| Formula | Case | Functional | Remark | Hf 4f7/2 binding energy shift relative to the substrate peak [eV] |
|---|---|---|---|---|
| HfO2(001) (monoclinic, clean surface) | surface Hf atom (bonded to 6 O; 0.9 Å below the adsorbate-free surface's top heavy atom) beside reacted MeOH (split into CH3O (on Hf) and H (on O)), coverage = 0.95/nm2 | PBEsol ΔSCF on r2SCAN+rVV10 geometries | its lab check passed, but had no case like this; the surface is metastable, as it has a lower form; other products may be lower; less sure for a transition metal in a compound | 0.13 |